First-principles data

## a-SiO2 (4.1 Si-CH3/nm²), N atom (in a molecule with no bond to the surface; bonded to 2 C and Sn; one of 4 alike) of intact adsorbed Sn(NMe2)4, adsorbed at a surface density of 0.69 × 10¹⁴ per cm²
HSE06 ΔSCF on r²SCAN+rVV10 geometries results
remark: not checked against measurements; one small patch, and a learned potential made the glass
N 1s core-level shift relative to N bonded to 2 C and Sn in gas-phase Sn(NMe2)4: -0.61 eV

## (2×2)-O_hcp/Ru(0001) at θ_O = 0.25, N atom (in C6H18N3Si; bonded to 2 C and Si; one of 3 alike) of reacted SiH(NMe2)3 (split into C6H18N3Si (on O) and H (on Ru)), adsorbed at a surface density of 0.99 × 10¹⁴ per cm²
RPBE ΔSCF on r²SCAN+rVV10 geometries results
remark: not checked against measurements; other products may be lower; the hole is probably overscreened in this small cell
ΔBE(N 1s) vs. N bonded to 2 C and Si in SiH(NMe2)3(g) (adsorbate-free surface work function added): 0.24 eV

## bare (0001) surface of α-Al2O3, N atom (bonded to 2 C and Zr, and to Al of the surface; one of 2 alike) of intact adsorbed ZrCp(NMe2)3, adsorbed at a surface density of 0.73 × 10¹⁴ per cm²
HSE06 ΔSCF on r²SCAN+rVV10 geometries results
remark: not checked against measurements; partly dissociated, with a bond stretched by over 18%; at best metastable, as a reacted form is lower
nitrogen 1s binding energy minus that of nitrogen bonded to 2 carbon atoms and one zirconium atom in gaseous ZrCp(NMe2)3: 0.47 eV

## clean Rh(111) surface, N atom (in N2; bonded to N, and to Rh of the surface) of reacted N2O (split into N2 (on Rh) and O (on Rh)), adsorbed at a surface density of 1.01 × 10¹⁴ per cm²
PBEsol ΔSCF on r²SCAN+rVV10 geometries results
remark: not checked against measurements; other products may be lower
shift in the nitrogen 1s binding energy with respect to nitrogen bonded to nitrogen in gaseous N2O, once the adsorbate-free surface's work function is added: -2.74 eV

## layer of SiO2 on top of Si3N4, N atom (bonded to 3 Si at 1.71 to 1.77 Å; 1.7 Å from the defect's centre; 5.0 Å into the amorphous Si3N4 from the interface) at a Si dangling bond (backed by three N) (charge +1; 6.4 Å into the amorphous Si3N4 from the interface) in a stack
r²SCAN ΔSCF on HSE06 geometries results
remark: atoms' shifts narrowly missed their lab check; one small model of the interface
N 1s core-level shift (CLS) referenced to the same atom in the defect-free cell: 0.84 eV

## bare RuAl (110) substrate, N atom (bonded to 2 C and Sn; one of 2 alike) of intact adsorbed Sn(NMe2)4, adsorbed at a surface density of 1.00 × 10¹⁴ per cm²
RPBE ΔSCF on r²SCAN+rVV10 geometries results
remark: not checked against measurements; partly dissociated, with a bond stretched by over 18%; at best metastable, as a reacted form is lower
work-function-corrected N 1s binding energy shift (adsorbate-free surface Φ added) from N bonded to 2 C and Sn in tetrakis(dimethylamido)tin(IV) vapour: -1.00 eV

## pseudomorphic Al0.25Ga0.75N on GaN(0001), N atom (bonded to 1 H at 1.00 Å, 1 Al at 1.91 Å and 2 Ga at 1.97 Å; bonded to the added H; 6.4 Å into the Al0.25Ga0.75N from the interface at the Ga face (0001) of GaN) at interstitial H (charge +1; 5.4 Å into the Al0.25Ga0.75N from the interface at the Ga face (0001) of GaN) in a stack
r²SCAN ΔSCF on HSE06 geometries results
remark: atoms' shifts narrowly missed their lab check; one small model of the interface; the alloy is an ordered stand-in
N 1s core-level shift (CLS) referenced to the same atom in the defect-free cell: 1.30 eV

## (0001) face of beta-Si3N4 bearing 6.0 NH2 and 6.0 NH species per square nanometre, N atom (in F4H2NW; bonded to 2 H and W) of the adsorbed product of the step N-WF5* + NH3 → N-WF4(NH2)* + HF (earlier: WF6 binds at N-H and loses F as HF), adsorbed at a surface density of 0.67 × 10¹⁴ per cm²
PBEsol ΔSCF on r²SCAN+rVV10 geometries results
remark: not checked against measurements; the product may have lower forms
shift in N 1s core ionisation energy relative to nitrogen attached to 3 H in NH3 gas: -3.41 eV

## bare MgO(100), N atom (bonded to 2 C and Hf) of intact adsorbed Hf(NMe2)4, coverage 0.71 per nm²
HSE06 ΔSCF on r²SCAN+rVV10 geometries results
remark: not checked against measurements
shift of the nitrogen 1s binding energy from that of nitrogen bonded to 2 C and one Hf in tetrakis(dimethylamino)hafnium vapour: -1.09 eV

## clean Cu(111) surface, N atom (bonded to 2 C and Si, and to Cu of the surface; one of 2 alike) of intact adsorbed SiMe2(NMe2)2, adsorbed at a surface density of 1.14 × 10¹⁴ per cm²
r²SCAN ΔSCF on r²SCAN+rVV10 geometries results
remark: not checked against measurements; the hole is probably overscreened in this small cell
ΔBE(N 1s) vs. N bonded to 2 C and Si in Me2Si(NMe2)2(g) after adding Φ of the adsorbate-free surface: 0.61 eV
final-state (screening) part of the N 1s shift (relative to N bonded to 2 C and Si in gaseous SiMe2(NMe2)2, after adding the adsorbate-free surface's work function): -2.22 eV

## amorphous HfO2 with 6.7 OH per nm², N atom (bonded to 2 H and N, and to Hf of the surface) of intact adsorbed N2H4, coverage 0.84 per nm²
HSE06 ΔSCF on r²SCAN+rVV10 geometries results
remark: not checked against measurements; one small patch, and a learned potential made the glass
N 1s BE shift (reference: N attached to N and 2 H in N2H4 vapor): 0.02 eV

## bare NiAl (110) substrate, N atom (bonded to 2 C and Si, and to Al of the surface) of intact adsorbed SiH2(NMe2)2, adsorbed at a surface density of 1.08 × 10¹⁴ per cm²
r²SCAN ΔSCF on r²SCAN+rVV10 geometries results
remark: not checked against measurements
core-level N 1s binding-energy shift (relative to N bonded to 2 C and Si in gaseous SiH2(NMe2)2, after adding the adsorbate-free surface's work function): 0.15 eV
initial-state part of the N 1s shift (relative to N bonded to 2 C and Si in gaseous SiH2(NMe2)2, after adding the adsorbate-free surface's work function): 2.61 eV
final-state (screening) part of the N 1s shift (relative to N bonded to 2 C and Si in gaseous SiH2(NMe2)2, after adding the adsorbate-free surface's work function): -2.46 eV

## GaN(0001) with 75% NH2 and 25% NH3 on the top-layer Ga sites, surface N atom (bonded to 3 H and Ga; donating 3 H bonds to N; level with the surface's top heavy atom; one of 3 alike)
HSE06 ΔSCF on r²SCAN+rVV10 geometries results
remark: its lab check passed, but had no case like this; the slab has an unscreened polarization field; the slab's own field lowers the top's lines by roughly 0.2 eV against the substrate's
N 1s chemical shift referenced to the substrate's own N 1s line: 2.80 eV

## bare CoSi2(111), ending in a Si-Co-Si trilayer, N atom (in C6H16NSi; bonded to 2 C and Si, and to Si of the surface) of reacted SiH3(NiPr2) (split into C6H16NSi (on Co and Si) and H (on Co and Si)), coverage 0.91 per nm²
PBEsol ΔSCF on r²SCAN+rVV10 geometries results
remark: not checked against measurements; other products may be lower
N 1s binding energy shift relative to N bonded to 2 C and Si in gas-phase SiH3(NiPr2), with the work function of the adsorbate-free surface added: -0.04 eV

## clean Ir(111) surface, N atom (in NH2; bonded to 2 H, and to 2 Ir of the surface) of the adsorbed product of the step NH3 → NH2* + H* (NH3 dissociates at a bond to H), adsorbed at a surface density of 0.98 × 10¹⁴ per cm²
r²SCAN ΔSCF on r²SCAN+rVV10 geometries results
remark: not checked against measurements; the product may have lower forms
N 1s chemical shift from nitrogen bonded to 3 H in the free NH3 molecule, vacuum-referenced by adding the adsorbate-free surface's work function: -1.57 eV
initial-state N 1s binding energy shift (vs. N bound to 3 H in gaseous NH3, work function of the adsorbate-free surface added): 3.26 eV
screening contribution to the N 1s binding energy shift with respect to N bound to 3 H in gaseous NH3, with the work function of the adsorbate-free surface added: -4.83 eV

## (2×1)-reconstructed Si(100) surface with one Si–OH and one Si–H per dimer, all Si–OH on the same side of the row, N atom (in a molecule with no bond to the surface; bonded to 2 H and C; accepting an H bond from O, donating an H bond to O) of intact adsorbed aniline, adsorbed at a surface density of 0.85 × 10¹⁴ per cm²
r²SCAN ΔSCF on r²SCAN+rVV10 geometries results
remark: not checked against measurements
ΔEB(N 1s) relative to N bound to 2 H and C in aniline vapor: -0.93 eV
initial-state part of the N 1s shift (relative to N bonded to 2 H and C in gaseous aniline): 0.43 eV
final-state (screening) part of the N 1s shift (relative to N bonded to 2 H and C in gaseous aniline): -1.36 eV

## bare NiSi(010), in the setting Pnma, whose b is the shortest axis, N atom (bonded to H and 2 C, and to Si of the surface) of intact adsorbed HNEt2, coverage 0.89 per nm²
RPBE ΔSCF on r²SCAN+rVV10 geometries results
remark: not checked against measurements; the thin slab distorts; the surface is metastable, as it has a lower form
core-level N 1s binding-energy shift (relative to N bonded to H and 2 C in gaseous HNEt2, after adding the adsorbate-free surface's work function): 0.83 eV

## Si3N4 on Si(001), N atom (bonded to 3 Si at 1.74 to 1.76 Å; 5.9 Å from the defect's centre; 0.8 Å into the amorphous Si3N4 from the interface) at a Si vacancy with added 2 H (charge 0; 4.3 Å into the Si from the interface) in a stack
HSE06 ΔSCF results
remark: atoms' shifts narrowly missed their lab check; one small model of the interface
N 1s core-level shift (CLS) referenced to the same atom in the defect-free cell: -0.01 eV

## h-boron nitride in #194, Si atom occupying a B lattice site (Si_B), at the measured lattice, charge +1, atom: N with 3 B at 1.53 Å and 1 Si at 1.96 Å, 2.0 Å from the defect
r²SCAN ΔSCF results
remark: such values missed their lab check
ΔEB(N 1s) relative to the perfect crystal: 2.54 eV
initial-state term of ΔEB(N 1s) (defective minus perfect crystal): 2.75 eV
final-state term of the N 1s CLS (referenced to the defect-free bulk): -0.21 eV

## nitrided SiO2/Si(001), N atom (bonded to 3 Si at 1.73 to 1.76 Å; 3.7 Å from the defect's centre; 0.3 Å into the amorphous SiO2 from the interface) at a regular Si-Si bond with added 2 F (charge 0; 1.3 Å into the Si from the interface) in a stack
HSE06 ΔSCF results
remark: atoms' shifts narrowly missed their lab check; one small model of the interface
N 1s core-level shift (CLS) referenced to the same atom in the defect-free cell: 0.16 eV

## bare TiN (100) substrate, N atom (in C2H6N; bonded to 2 C, and to Ti of the surface) of the adsorbed product of the step HfCp(NMe2)3 → Hf(C5H5)(NMe2)2* + NMe2*, adsorbed at a surface density of 0.86 × 10¹⁴ per cm²
r²SCAN ΔSCF on r²SCAN+rVV10 geometries results
remark: not checked against measurements; the program warned about the relaxation's electronic state; the product may have lower forms; the hole is probably overscreened in this small cell
ΔBE(N 1s) vs. N bonded to 2 C and Hf in HfCp(NMe2)3(g) (adsorbate-free surface work function added): -2.28 eV
final-state (screening) part of the N 1s shift (relative to N bonded to 2 C and Hf in gaseous HfCp(NMe2)3, after adding the adsorbate-free surface's work function): -1.97 eV

## Si3N4 on GaN(1-100), N atom (bonded to 3 Si at 1.74 to 1.82 Å; 4.8 Å into the amorphous Si3N4 from the interface) in a stack
HSE06 ΔSCF results
remark: atoms' shifts narrowly missed their lab check; one small model of the interface; includes this model's interface dipole
N 1s binding energy shift relative to the average inside the GaN layer: -0.19 eV

## Si3N4 on the polar faces of Al0.25Ga0.75N, N atom (bonded to 3 Si at 1.69 to 1.83 Å; 2.6 Å from the defect's centre; 5.1 Å into the amorphous Si3N4 from the interface at the metal face (0001) of Al0.25Ga0.75N) at an N dangling bond (backed by two Si) (charge 0; spin moment 1 μB; 3.3 Å into the amorphous Si3N4 from the interface at the metal face (0001) of Al0.25Ga0.75N) in a stack
r²SCAN ΔSCF on HSE06 geometries results
remark: atoms' shifts narrowly missed their lab check; one small model of the interface; the mean of any spin-split line
N 1s core-level shift (CLS) referenced to the same atom in the defect-free cell: -0.06 eV

## clean W(110) surface, N atom (bonded to 2 H and C, and to W of the surface) of intact adsorbed aniline, adsorbed at a surface density of 0.88 × 10¹⁴ per cm²
RPBE ΔSCF on r²SCAN+rVV10 geometries results
remark: not checked against measurements
core-level N 1s binding-energy shift (relative to N bonded to 2 H and C in gaseous aniline, after adding the adsorbate-free surface's work function): 0.00 eV

## wurtzite ZnO in P63mc, In on Zn's site next to N on O's site, charge 0, atom: N with 3 Zn at 1.93 Å and 1 In at 2.04 Å, part of the defect
PBEsol ΔSCF on r²SCAN geometries results
remark: such values missed their lab check
N 1s binding energy minus that of nitrogen substituting for oxygen in charge state -1: 0.85 eV

## Al2O3-on-Al0.25Ga0.75N heterostructure with (0001) substrate orientation, N atom (bonded to 2 Al at 1.88 to 1.90 Å and 2 Ga at 1.95 to 1.98 Å; 1.0 Å into the Al0.25Ga0.75N from the interface at the N face (000-1) of Al0.25Ga0.75N) in a stack
PBEsol ΔSCF on HSE06 geometries results
remark: atoms' shifts narrowly missed their lab check; one small model of the interface; the glass has partly ordered
N 1s binding energy shift relative to the average inside the Al0.25Ga0.75N layer: -0.11 eV
N 1s BE shift due to initial-state effects, relative to the average BE inside the Al0.25Ga0.75N: -0.34 eV
screening contribution to the N 1s binding energy shift relative to the average in the Al0.25Ga0.75N interior: 0.23 eV

## TiN(111)/o-Hf0.5Zr0.5O2/TiN(111) capacitor with 5.6 excess O atoms/nm², N atom (bonded to 1 Al at 2.04 Å and 5 Ti at 2.07 to 2.23 Å; bonded to the added Al; 1.0 Å into the electrode from the electrode's outer plane that the polarization points towards) at Al on Ti's site (in the electrode's outer plane that the polarization points towards) in a stack
LAK ΔSCF on r²SCAN geometries results
remark: atoms' shifts narrowly missed their lab check; one small model of the interface; the oxide has a head-to-head domain wall
N 1s core-level shift (CLS) referenced to the same atom in the defect-free cell: -0.24 eV

## pristine (001) facet of C54-type TiSi2, N atom (in C8H24N4Ta; bonded to 2 C and Ta; N-C 1.44 to 1.45 Å, N-Ta 2.03 Å) of reacted Ta(NMe2)5 (split into C8H24N4Ta (on Si and Ti) and C2H6N (on Ti)), adsorbed at a surface density of 0.64 × 10¹⁴ per cm²
RPBE ΔSCF on r²SCAN+rVV10 geometries results
remark: not checked against measurements; the thin slab distorts; the surface is metastable, as it has a lower form; other products may be lower
N 1s core-level shift with respect to the mean of the nonequivalent N sites bound to 2 C and Ta in gaseous PDMAT after adding the adsorbate-free surface's work function: -1.07 eV